{"formula": "ordered In0.5Ga0.5As", "case": "primary knock-on arsenic atom, CuAu-ordered zinc blende structure, bonded to 2 Ga and 2 In, 144-atom cell at 0 K, kicked about 3° off [1-1-1], 66° from pointing at a bonded neighbour, on a line that passes 2.3 Å from the As atom 3.7 Å ahead, one trajectory after a recoil of 10.9 eV", "xc": "r²SCAN molecular dynamics", "kinetic energy of the primary knock-on atom at 675.67 fs [eV]": 0.07}